Computed values

We ran r²SCAN on CaMg3Pd [Cmmm, No. 65] and found that its real part of the dielectric function at 633 nm is -14 and its absorptive part ε2 of the complex permittivity for 633 nm light is 9.3.
When YAgIn [P63/mmc] is calculated with r²SCAN, the real part of the dielectric function at 633 nm is -6.0 and the absorptive part ε2 of the complex permittivity for 633 nm light is 12.
When TaPdB [Cmcm, No. 63] is calculated with r²SCAN, the real part of the dielectric function at 633 nm is 7.4 and the absorptive part ε2 of the complex permittivity for 633 nm light is 22.
We ran r²SCAN on ordered Sc3GeTe1.5S0.5 [C2/m, No. 12] and found that its real part of the dielectric function at 633 nm is 4.4 and its absorptive part ε2 of the complex permittivity for 633 nm light is 13.
When SrAgAu2Ga2 [P-3m1] is calculated with r²SCAN, the real part of the dielectric function at 633 nm is -4.4 and the absorptive part ε2 of the complex permittivity for 633 nm light is 15.
When Ba2SrGa2Si2 [Immm, No. 71] is calculated with r²SCAN, the real part of the dielectric function at 633 nm is 8.2 and the absorptive part ε2 of the complex permittivity for 633 nm light is 15.
We ran r2SCAN+rVV10 on Nb2NiSe4S2 [C2/m, No. 12] and found that its real part of the dielectric function at 633 nm is 10 and its absorptive part ε2 of the complex permittivity for 633 nm light is 9.6.
When Ba2ZnIn4Ga3 [P-4m2] is calculated with r²SCAN, the real part of the dielectric function at 633 nm is -0.84 and the absorptive part ε2 of the complex permittivity for 633 nm light is 26.
We ran r²SCAN on LaYCu [I4mm] and found that its real part of the dielectric function at 633 nm is -6.1 and its absorptive part ε2 of the complex permittivity for 633 nm light is 15.
We ran r²SCAN on TiV2Fe3 [P4/mmm, No. 123] and found that its real part of the dielectric function at 633 nm is 2.9 and its absorptive part ε2 of the complex permittivity for 633 nm light is 18.
When LaRh3Si2 [Imma] is calculated with r²SCAN, the real part of the dielectric function at 633 nm is 4.1 and the absorptive part ε2 of the complex permittivity for 633 nm light is 22.
When Sc4MoSi3 [I4/mcm] is calculated with r²SCAN, the real part of the dielectric function at 633 nm is 5.7 and the absorptive part ε2 of the complex permittivity for 633 nm light is 17.